{"formula": "Y6AgIn2", "sg": "P4_2/mnm, #136", "xc": "DFT (r2SCAN)", "nearest neighbours (Y–Ag) [Å]": 3.07, "nearest neighbours (Y–In) [Å]": 3.21}